amorphous Ta2N with one Ta atom replaced by Mg, avg. over sites; PBEsol on r2SCAN geometries (remark: not checked against measurements; a learned potential made the glass; sites were chosen for an easy hop of the host's atom); solute–vacancy binding energy for an adjacent Ta vacancy (positive = attraction): 0.44 eV
amorphous Ni50Ta50 with one Ta atom replaced by Cu, avg. over sites; RPBE on r2SCAN geometries (remark: not checked against measurements; a learned potential made the glass; only 2 sites gave a value; sites were chosen for an easy hop of the host's atom); solute–vacancy binding energy for an adjacent Ta vacancy (positive = attraction): -0.25 eV; vacancy exchange barrier with a neighboring Ta vacancy: 0.32 eV
amorphous Ru50Ta50 with one Ta atom replaced by Al, avg. over sites; r²SCAN (remark: not checked against measurements; a learned potential made the glass; only 1 site gave a value; sites were chosen for an easy hop of the host's atom); solute–vacancy binding energy for an adjacent Ta vacancy (positive = attraction): 0.05 eV
amorphous Ta2N with one Ta atom replaced by W, avg. over sites; PBEsol on r2SCAN geometries (remark: not checked against measurements; a learned potential made the glass; sites were chosen for an easy hop of the host's atom); solute–vacancy binding energy for an adjacent Ta vacancy (positive = attraction): -0.18 eV; vacancy exchange barrier with a neighboring Ta vacancy: 0.60 eV; ΔE_a vs Ta self-diffusion, vacancy hop (barrier difference − binding): 0.09 eV